{"compound": "Zn₂SnGeN₄", "space_group": "I4̄, tetragonal", "method": "B3LYP", "elastic constant C33 [GPa]": 229.4, "elastic constant C44 [GPa]": 124.7, "Poisson's ratio (Voigt–Reuss–Hill average)": 0.262, "longitudinal acoustic velocity (polycrystalline average) [km s⁻¹]": 6.627, "polycrystalline transverse sound velocity [km s⁻¹]": 3.762, "Debye temperature (elastic) [K]": 532.8}
{"compound": "ordered PtTa₀.₇₅Nb₀.₂₅", "space_group": "I4/mmm, tetragonal", "method": "PBEsol", "elastic constant C33 [GPa]": 457.6, "elastic constant C44 [GPa]": 171.6, "Poisson's ratio (Voigt–Reuss–Hill average)": 0.290, "longitudinal acoustic velocity (polycrystalline average) [km s⁻¹]": 4.891, "polycrystalline transverse sound velocity [km s⁻¹]": 2.661, "Debye temperature (elastic) [K]": 351.7}
{"compound": "Ba₃Mg₃AsN₂H₃", "space_group": "R3, rhombohedral", "method": "PBEsol", "elastic constant C33 [GPa]": 46.39, "elastic constant C44 [GPa]": 35.08, "Poisson's ratio (Voigt–Reuss–Hill average)": 0.252, "longitudinal acoustic velocity (polycrystalline average) [km s⁻¹]": 4.206, "polycrystalline transverse sound velocity [km s⁻¹]": 2.422, "Debye temperature (elastic) [K]": 303.5}
{"compound": "La₂Ru₃Pt", "space_group": "R3̄m, rhombohedral", "method": "PBEsol", "elastic constant C33 [GPa]": 236.1, "elastic constant C44 [GPa]": 52.04, "Poisson's ratio (Voigt–Reuss–Hill average)": 0.390, "longitudinal acoustic velocity (polycrystalline average) [km s⁻¹]": 4.311, "polycrystalline transverse sound velocity [km s⁻¹]": 1.830, "Debye temperature (elastic) [K]": 232.8}
{"compound": "Li₂BaSiO₄ (lithium barium orthosilicate)", "space_group": "I4̄2m, tetragonal", "method": "PBEsol", "elastic constant C33 [GPa]": 131.0, "elastic constant C44 [GPa]": 29.11, "Poisson's ratio (Voigt–Reuss–Hill average)": 0.321, "longitudinal acoustic velocity (polycrystalline average) [km s⁻¹]": 5.778, "polycrystalline transverse sound velocity [km s⁻¹]": 2.970, "Debye temperature (elastic) [K]": 430.4}
{"compound": "MoReS₃Se", "space_group": "P3m1, trigonal", "method": "rVV10", "elastic constant C33 [GPa]": 56.03, "elastic constant C44 [GPa]": 13.75, "Poisson's ratio (Voigt–Reuss–Hill average)": 0.255}
{"compound": "MgTlSb", "space_group": "P4/nmm", "method": "PBEsol", "elastic constant C33 [GPa]": 49.38, "elastic constant C44 [GPa]": 4.83, "Poisson's ratio (Voigt–Reuss–Hill average)": 0.339, "longitudinal acoustic velocity (polycrystalline average) [km s⁻¹]": 2.700, "polycrystalline transverse sound velocity [km s⁻¹]": 1.333, "Debye temperature (elastic) [K]": 146.5}
{"compound": "RaGa₂Br₆", "space_group": "R3, rhombohedral", "method": "HSE06+D3(BJ)", "elastic constant C33 [GPa]": 19.95, "elastic constant C44 [GPa]": 5.03, "Poisson's ratio (Voigt–Reuss–Hill average)": 0.355}
{"compound": "Sc3Pd2Zn", "space_group": "P4/mmm", "method": "HSE06", "elastic constant C33 [GPa]": 150.4, "elastic constant C44 [GPa]": 45.33, "Poisson's ratio (Voigt–Reuss–Hill average)": 0.304, "longitudinal acoustic velocity (polycrystalline average) [km s⁻¹]": 5.033, "polycrystalline transverse sound velocity [km s⁻¹]": 2.672, "Debye temperature (elastic) [K]": 337.4}
{"compound": "LaAuAs", "space_group": "P63/mmc", "method": "HSE06", "elastic constant C33 [GPa]": 113.2, "elastic constant C44 [GPa]": 47.68, "Poisson's ratio (Voigt–Reuss–Hill average)": 0.279, "longitudinal acoustic velocity (polycrystalline average) [km s⁻¹]": 4.001, "polycrystalline transverse sound velocity [km s⁻¹]": 2.216, "Debye temperature (elastic) [K]": 255.6}
{"compound": "HfZrRu₂As₂", "space_group": "P4̄m2, tetragonal", "method": "PBEsol", "elastic constant C33 [GPa]": 226.7, "elastic constant C44 [GPa]": 53.69, "Poisson's ratio (Voigt–Reuss–Hill average)": 0.359, "longitudinal acoustic velocity (polycrystalline average) [km s⁻¹]": 4.965, "polycrystalline transverse sound velocity [km s⁻¹]": 2.327, "Debye temperature (elastic) [K]": 296.0}
{"compound": "SrAuZnSi₂", "space_group": "I4̄m2, tetragonal", "method": "HSE06", "elastic constant C33 [GPa]": 166.6, "elastic constant C44 [GPa]": 64.49, "Poisson's ratio (Voigt–Reuss–Hill average)": 0.227, "longitudinal acoustic velocity (polycrystalline average) [km s⁻¹]": 4.712, "polycrystalline transverse sound velocity [km s⁻¹]": 2.799, "Debye temperature (elastic) [K]": 343.6}